First-principles data

crystal  symmetry  theory  remark  ΔH_mix relative to Fe3Ge (Pm-3m) and Co3Ge (Pm-3m) [meV atom⁻¹]
FeCo2Ge  P4/mmm  DFT (PBEsol)  doubtful: the cell and its end members may not have kept one structure  -38.37